Task: estimate the CCSD(T)//ωB97X-D3(BJ) result for the gas-phase dissociative ionization e⁻ + HfCl(OEt) → HfCl⁺ + OEt + 2 e⁻ (remark: not checked against measurements; the spin-orbit correction may lower a closed shell slightly too much; a structure keeps a stray imaginary mode).
Answer: thermochemical threshold energy at 0 K 12.54 eV

Task: estimate the CCSD(T)//ωB97X-D3(BJ) result for O⁻ production by DEA to gas-phase CoOBr with CoBr as the neutral fragment (remark: not checked against measurements).
Answer: thermochemical threshold energy at 0 K 3.04 eV

Q: What does r2SCAN-D4//ωB97X-D3(BJ) give for e + W(CF3)F5 → CF3 + WF5+ + 2e (dissociative ionization, gas phase) (remark: not checked against measurements)?
A: The thermochemical threshold energy at 0 K is 10.67 eV.

Task: estimate the B2GP-PLYP-D3(BJ)//ωB97X-D3(BJ) result for H⁻ production by DEA to gas-phase ZnH(NiPr2) with Zn(NiPr2) as the neutral fragment (remark: not checked against measurements).
Answer: thermochemical threshold energy at 0 K 2.91 eV

Task: estimate the PBE0-D3(BJ)//ωB97X-D3(BJ) result for the dissociative attachment process e + SiFBrI2 → Br + SiFI2⁻ in the gas phase (remark: not checked against measurements).
Answer: thermochemical threshold energy at 0 K 0.73 eV

Task: estimate the CCSD(T)//ωB97X-D3(BJ) result for the gas-phase dissociative ionization e⁻ + CrO2(NH2)2 → CrO(NH2)2⁺ + O + 2 e⁻ (remark: not checked against measurements; some of this molecule's thresholds have a large triples correction; a structure keeps a stray imaginary mode; spin-contaminated).
Answer: thermochemical threshold energy at 0 K 13.22 eV

Q: What does r2SCAN-D4//ωB97X-D3(BJ) give for the gas-phase dissociative electron attachment e⁻ + C6H5Cl → C6H4Cl (SMILES Clc1[c]cccc1) + H⁻ (parent molecule: chlorobenzene) (remark: not checked against measurements)?
A: The thermochemical threshold energy at 0 K is 3.96 eV.

Q: What does ωB97M-V//ωB97X-D3(BJ) give for the dissociative (e,2e) reaction of gas-phase BaS yielding Ba⁺ and atomic S (remark: not checked against measurements)?
A: The thermochemical threshold energy at 0 K is 9.55 eV.

Task: estimate the B2GP-PLYP-D3(BJ)//ωB97X-D3(BJ) result for the appearance of Cl⁺ from gaseous LaCl3(NH3) under electron impact (co-products: LaCl2(NH3) + 2 e⁻) (remark: not checked against measurements).
Answer: thermochemical threshold energy at 0 K 18.47 eV

Task: estimate the CCSD(T)//ωB97X-D3(BJ) result for the gas-phase ion-pair formation e⁻ + AsH(OMe) → As(OMe)⁺ + H⁻ + e⁻ (remark: not checked against measurements).
Answer: thermochemical threshold energy at 0 K 10.10 eV

Q: What does ωB97M-V//ωB97X-D3(BJ) give for the gas-phase dissociative ionization e⁻ + BMe2(PH3) → BMe2⁺ + PH3 + 2 e⁻ (remark: not checked against measurements)?
A: The thermochemical threshold energy at 0 K is 6.73 eV.

Task: estimate the B2GP-PLYP-D3(BJ)//ωB97X-D3(BJ) result for the gas-phase dissociative ionization e⁻ + CoCp(CO)2 → CoCp(CO) + CO⁺ + 2 e⁻ (remark: not checked against measurements; the double hybrid and the other functionals disagree).
Answer: thermochemical threshold energy at 0 K 16.60 eV

Q: What does CCSD(T)//ωB97X-D3(BJ) give for the gas-phase dissociative ionization e⁻ + MoO2(OMe)2 → MoO(OMe)2 + O⁺ + 2 e⁻ (remark: not checked against measurements; some of this molecule's thresholds have a large triples correction; a ground state's spin is unsure)?
A: The thermochemical threshold energy at 0 K is 20.11 eV.

Task: estimate the CCSD(T)//ωB97X-D3(BJ) result for the gas-phase dissociative electron attachment e⁻ + Ga(iPr)2 → Ga(iPr) + iPr⁻ (remark: not checked against measurements).
Answer: thermochemical threshold energy at 0 K 1.34 eV

Q: What does CCSD(T)//ωB97X-D3(BJ) give for the gas-phase dissociative ionization e⁻ + LaCl2(NCO) → LaCl2⁺ + NCO + 2 e⁻ (remark: not checked against measurements)?
A: The thermochemical threshold energy at 0 K is 11.21 eV.

Q: What does ωB97M-V//ωB97X-D3(BJ) give for the gas-phase dissociative ionization e⁻ + RuMeCl → RuCl⁺ + CH3 + 2 e⁻ (remark: not checked against measurements; a ground state's spin is unsure)?
A: The thermochemical threshold energy at 0 K is 10.36 eV.